First-principles data

Calculations on an O atom (bonded to 2 Si at 1.61 to 1.64 Å with an angle of 152°; 2.1 Å from the defect's centre; 0.9 Å into the amorphous SiO2 from the interface) at an O vacancy (charge 0; 0.3 Å into the Si from the interface) in a stack of SiO2 on Si(001) with HSE06 (remark: one small model of the interface) yield a ground-state intrinsic atomic orbital (IAO) charge on the oxygen atom of -0.91 e.
Calculations on CN* → C* + N* on Al/Ni-terminated NiAl(110) with rev-vdW-DF2 (remark: this method missed its lab check) yield a barrier height from the adsorbed reactant to the transition state of 1.89 eV.
Calculations on the HI* + O* -> OH* + I* step on the W(110) slab with harmonic transition-state theory on RPBE//rev-vdW-DF2 yield a log10 of the forward rate coefficient in s⁻¹ per surface site at 200 °C, for unit coverages of the reactants of 10.2, a log10 of the forward rate coefficient in s⁻¹ per surface site at 300 °C, for unit coverages of the reactants of 10.6, a log10 of the forward rate coefficient in s⁻¹ per surface site at 400 °C, for unit coverages of the reactants of 10.9 and a base-10 logarithm of the per-site reverse rate constant in s⁻¹ at 300 °C and unit coverages of 2.8.
Calculations on Au on Cu's site in Cu (Fm-3m) with LAK + defect scattering theory (remark: spin-orbit coupling would change it) yield a residual resistivity increase per at.% of defects, dilute limit of 0.334 μΩ cm per at.%.
Calculations on Mg at a substitutional site in face-centered cubic metallic silver with PBEsol (remark: this method missed its lab check) yield an isotropic elastic dipole (positive for lattice expansion) of 0.9 eV.
With RPBE ΔSCF on r²SCAN+rVV10 geometries, we obtain for a B atom (bonded to 4 H and B) of intact adsorbed B2H6 on bare RuAl(110) (coverage 1.00 per nm²) (remark: not checked against measurements; at best metastable, as a reacted form is lower; a charge-transfer final state, so the main line may lie higher) a B 1s CLS (reference: B bonded to 4 H and B in B₂H₆ gas, adsorbate-free surface WF added) of -2.69 eV.
With PBE0-D3(BJ), we obtain for gaseous WF4 a d(W-F), centre to ligand of 1.821 angstrom, an IAO atomic charge at the W centre of 1.69 e and a q(W) of the central atom from Bader analysis of 2.49 e.
Calculations on the gas-phase reaction Si(OCH3)3(CH2CH2CH3) + HOSiH2OSiH2OH → Si(OCH3)2(CH2CH2CH3)(OSiH2OSiH2OH) + CH3OH (second reactant: a molecular model of a pair of neighbouring silanols; surface modeled: silica) with PBE0-D3(BJ)//ωB97X-D3(BJ) (remark: not checked against measurements) yield an enthalpy of reaction at 298 K of -47.2 kJ mol⁻¹.
With ωB97M-V//r²SCAN+rVV10, we obtain for the reaction C2H3O2* + H2 → AcOH + H* at a full inhibitor layer of acetic acid (bound by AcOH + OH* → C2H3O2* + H2O; 3.4 per nm²) on amorphous SiO2 with 4.1 OH per nm² (1.45 nm² cell) (remark: r2SCAN+rVV10 missed its lab check on layers' densities and losses; one patch of a glass that a learned potential made; the slab has a lower form) a surface reaction barrier starting from the adsorbed state of 1.88 eV, an ETS relative to the separated reactants of 1.76 eV, a ΔEr for forming the adsorbed products from the non-interacting reactants of 0.62 eV, a reaction energy between isolated reactants and isolated products of 1.14 eV and a gaseous product desorption energy of 0.52 eV.
Calculations on cyclo[CH(SiI₂)CHCHCHCH]* decomposition to adsorbed cyclopentadienyl and SiI₂* over Ni-terminated δ-Ni₂Si(100) (indexed with b < a < c) with rev-vdW-DF2 (remark: not checked against measurements; a bond is so stretched that an adsorbate may be little more than its pieces) yield a ΔEr (each adsorbed species calculated separately) of 0.04 eV.
With HSE06, we obtain for a substitutional Cr impurity at the Ba site in tetragonal barium metatitanate (remark: the perfect host is probably unstable at 0 K) a nearest-neighbour distance dNN of Cr (neighbour: O), charge +4 of 1.51 angstrom, an off-centre displacement of the Cr atom at charge +4 of 1.25 angstrom, a nearest-neighbour distance dNN of Cr (neighbour: O), charge +3 of 1.51 angstrom, an off-centre displacement of the Cr atom at charge +3 of 1.23 angstrom, a nearest-neighbour distance dNN of Cr (neighbour: O), charge +1 of 1.85 angstrom and an off-centre displacement of the Cr atom at charge +1 of 1.21 angstrom.
With transition-state theory on optB88-vdW//r²SCAN+rVV10, we obtain for dicarbonyl(methylcyclopentadienyl)(nitrosyl)molybdenum adsorbed on a full inhibitor layer of acetylacetone (enol) (bound by Hacac + NH2* → C5H7O2* + NH3; 3.4 per nm²) on amorphous Si₃N₄ with 4.3×10¹⁴ cm⁻² NH₂ and 4.3×10¹⁴ cm⁻² NH (1.16 nm² cell, gas at 10 Pa) (remark: not checked against measurements; one patch of a glass that a learned potential made; the slab has a lower form; with estimated vibrations) a common logarithm of the fraction of sites occupied by the intact molecule at equilibrium at 250 °C, disregarding reactions of -6.9.